Simulation summary

triclinic C10H8Br2Cl2Sb2Pt [P-1] | GAM | computed band gap Eg: 0.37 eV
triclinic C8H6I4 [P-1] | DD-r²SCANH | computed band gap Eg: 4.21 eV